compound	symmetry	case	method	remark	result
iron nickel germanide (Fe$_5$Ni$_6$Ge)	-	(001)-oriented slab, thickness ≈ 10 Å, indices referred to the ordered cell, Mn substituted for the outermost Fe	DFT-PBEsol	-	net moment 1.52 μB/atom
Ta$_3$Cr intermetallic	No. 123	(110) slab, 8.9 Å thick film	DFT-HSE06	doubtful: it includes the strain energy of another functional's geometry	surface energy 2.71 J/m2
BiAlB$_2$O$_6$	No. 5	Cd on the Al site ($\mathrm{Cd_{Al}}$), 1-in-4 replacement	DFT-PBEsol	-	lattice constant a 7.099 Å; lattice constant b 6.117 Å; lattice constant c 7.091 Å; mean distance from the doped site to its 4 nearest neighbours 2.077 Å; change in volume per atom 3.416 %
SrHg$_3$ intermetallic	No. 194	Ba on the Sr site ($\mathrm{Ba_{Sr}}$), 1-in-6 replacement	r²SCAN+rVV10	-	density of states within about 0.4 eV of the Fermi level 0.534 states/eV per atom
Si$_2$C	No. 119	(100) slab, 8.1 Å thick film	DFT (LDA)	-	calculated band gap 0.00 eV
FeCo6Pd	P3m1	(11-20) surface, 5.0 Å film	HSE12	doubtful: the run may have ended in a false, metastable or unconverged electronic or spin state	density of states within about 0.2 eV of the Fermi level 0.141 states/eV per atom; spin polarisation near the Fermi level 64.57 %
NbW$_6$Mo$_5$ intermetallic	No. 71	(001) slab, 6.7 Å thick film	BEEF-vdW	doubtful: it includes the strain energy of another functional's geometry	surface energy 3.29 J/m2
strontium copper germanide (SrCuGe)	No. 198	Au on the Cu site ($\mathrm{Au_{Cu}}$), 1-in-8 replacement	PBEsol+D3	doubtful: the average over energy may be far from the value at the Fermi level itself, and can even change the other way	density of states within about 0.4 eV of the Fermi level 0.473 states/eV per atom
Cu$_3$AsSSe$_3$	No. 8	Bi on the As site ($\mathrm{Bi_{As}}$), 1-in-4 replacement	r²SCAN+SOC	-	density of states within about 0.4 eV of the Fermi level 0.399 states/eV per atom
MgPt5Ag2	C2/m	neutral B interstitial, 32-atom cell, from the pure elements	DFT-PBEsol	-	defect formation energy -0.72 eV
BaSeAs$_2$O$_8$	No. 12	-	sX-LDA	-	mean electron mass 0.63 m_e
gadolinium cobalt boride (GdCo$_2$B$_2$)	No. 139	-	DFT-r2SCAN	-	volume 12.0 Å³/atom
zinc cadmium sulfide (Zn$_3$CdS$_4$)	No. 6	-	DFT-PBEsol	-	hole mass (harmonic mean over directions) 0.411 m_e; energy of mixing from CdS and ZnS in the R3m structure 16.76 meV/atom
Al$_3$N$_2$As	No. 186	-	LDA+SOC	-	density of states within about 0.4 eV of the Fermi level 0.154 states/eV per atom
Ba$_2$CdSe$_2$F$_2$	No. 115	O on the F site ($\mathrm{O_{F}}$) (site 1 of 2), 1-in-8 replacement	mBEEF	doubtful: it includes the strain energy of another functional's geometry	substitution energy 3.40 eV
C11b Ti$_2$Pd	-	La on the Ti site ($\mathrm{La_{Ti}}$), doped with 10% lanthanum	r²SCAN+SOC	-	density of states within about 0.4 eV of the Fermi level 0.834 states/eV per atom